DFT results

formula	space group	theory	remark	result
CaHfPb$_{2}$O$_{6}$	F$\bar{4}$3m, #216	HSE	doubtful: two programs disagree under PBEsol	average volume per atom 14.2 A^3/atom
Ca$_{3}$Al$_{3}$Si$_{2}$NbO$_{14}$	P321, #150	GGA-PBEsol	-	E$_{form}$ -3.10 eV per atom